First-principles data

Ba2LaGaSe5 (#2) was studied in HSE06, where its calculated least direct gap equals 2.81 eV and its calculated band gap with spin-orbit coupling equals 2.45 eV.

La2H2I3Cl (#156) was studied in r2SCAN+rVV10, where its electron density of states mass equals 2.0 m_e, its effective density of conduction states at 300 K equals 7.1e+19 per cm³, its distance to the next conduction band equals 0.14 eV, its hole mass equals 2.3 m_e, its hole density of states mass equals 5.3 m_e and its effective density of valence states at 300 K equals 3.1e+20 per cm³.